Computed values

According to PET-OMat-S (machine-learned potential), NiPdCoFe(110) surface (P4mm, no. 99) (5.4 Å thick layer) has a surface energy γ of 2.02 J/m^2.

According to r²SCAN+rVV10, Mn substituting for Sc (site 2 of 2) in Sc2PbHfO6 (R3) (1 in 8) has a M_tot per cell of 4 μB and a highest spin moment of any atom of 3.533 μB.

At the SCAN+rVV10 level, Sr2PdAuIn4 (Amm2) shows a D(E) averaged from about 0.4 eV below to about 0.4 eV above E_F of 0.380 states/eV per atom.

At the HSE06 hybrid DFT level, TaCrAlC (P63mc) (remark: doubtful: it includes the strain energy of another functional's geometry) shows a formation energy from the elements of -0.09 eV atom⁻¹.

At the DFT-LDA level, Zn4HgSTe4(11-20) surface (R3m, no. 160) (4.3 Å thick layer) shows a conduction band minimum below the vacuum level of 3.31 eV.

According to r²SCAN+SOC, La6Ni6Au6Sn11Sb (Cmm2) has a D(E) averaged from about 0.4 eV below to about 0.4 eV above E_F of 0.393 states/eV per atom.

According to PET-OMat-S+D3(BJ) (machine-learned potential), a neutral Mg vacancy in Mg3BN3 (P63/m, no. 176) (28-atom simulation cell, with respect to the elemental phases) has an E_form of 5.19 eV.

At the r2SCAN meta-GGA level, AlCuNi (I4mm, no. 107) shows a D(E) averaged from about 0.4 eV below to about 0.4 eV above E_F of 0.441 states/eV per atom.

According to HSEsol, In3Ti4Hf2(100) surface (C2/m, no. 12) (13.8 Å thick layer) (remark: doubtful: it includes the strain energy of another functional's geometry) has a surface energy γ of 1.90 J/m^2.

According to r2SCAN meta-GGA, ZnMgSr2 (Fm-3m, no. 225) has a D(E) averaged from about 0.2 eV below to about 0.2 eV above E_F of 0.757 states/eV per atom and a mean Fermi speed of 5.044 10⁵ m/s.

According to HSE06 hybrid DFT, GaAuAg2F6(010) surface (C2/m, no. 12) (17.1 Å thick layer) has a computed band gap E_g of 3.15 eV.

According to DFT (PBEsol), neutral Fe on the Bi site (site 2 of 3) in Fe4Bi3LaO12 (Pm, no. 6) (40-site supercell) (remark: doubtful: the moment doesn't fit the electron count, so bands are partly filled on this k-mesh) has a D(E) averaged from about 0.4 eV below to about 0.4 eV above E_F of 0.609 states/eV per atom, a spin polarization P close to the Fermi level of -65.97 %, a M_tot per cell of 30.12 μB and a highest spin moment of any atom of 3.590 μB.